According to HISS, one N atom replacing one O atom in a-InGaZnO₄ at a reduced density of 5.24 g/cm³ (3-fold O site, pre-defect distances 1.81/1.85 Å to Ga and 2.01 Å to Zn) (remark: a learned potential made the glass; not checked against measurements, and a related check on crystals missed; a single hole may be bound too weakly; one site in one model; may include the glass's own relaxation) has a trap depth E_c − E_t (+/0) of 1.84 eV and a trap level E_t − E_v (+/0) of 1.54 eV.